r2SCAN+rVV10 predicts that the (10-2) surface of YSb3Se6 (P21/m) has a surface energy σ of 0.28 J m-2.